First-principles data

Compound & Case & Method & Remark & Result \\
\hline
a bilayer of MoSSe (Se-Mo-S from the bottom) on MoSSe (S-Mo-Se from the bottom) with its upper layer shifted 5/12 of the cell's long diagonal from AbA AbA stacking & at -4% biaxial strain, sites lettered from the bottom, anions in capitals, AbA BcB is at 1/3 & r2SCAN+rVV10 & not checked against measurements & energy relative to AbA BcB stacking 6.09 meV per unit cell; interlayer spacing between the facing atomic planes 3.425 Å; electrostatic potential step (vacuum above minus below) -14.1 mV \\
a bilayer of H-MoSTe (S-Mo-Te from the bottom) on H-MoSTe (Te-Mo-S from the bottom) in AbA AbA stacking & sites lettered from the bottom, anions in capitals & optB86b-vdW & not checked against measurements; sensitive to the choice of valence shells & energy relative to AbA BcB stacking 86.39 meV per unit cell; interlayer spacing between the facing atomic planes 3.592 Å \\